Compound; Symmetry; Case; Method; Remark; Result
monoclinic HfO2; P21/c; interstitial H next to interstitial N, charge +2, atom: Hf with 7 O at 2.02 to 2.25 Å, 1 H at 2.38 Å and 1 N at 2.45 Å, 2.4 Å from the defect; r²SCAN; -; "ground-state Bader charge of Hf 2.61 e; change in Hf Bader charge relative to the perfect crystal -0.04 e"
α-cristobalite SiO2(101) with 4.9 single silanols per nm²; -; "Hf atom (in C6H20Hf2N3O3; bonded to 3 O, and to 2 O of the surface) of the adsorbed product of the step Hf-O-H* + Hf(NMe2)4 → Hf-O-Hf(NMe2)3* + HNMe2 (earlier: HfCl4 binds at O-H and loses Cl as HCl, then H2O replaces the grafted group's Cl with OH, releasing HCl (three times)), coverage 0.61 per nm²"; r2SCAN on r2SCAN+rVV10 geometries; the product may have lower forms; ground-state Bader charge of Hf 2.60 e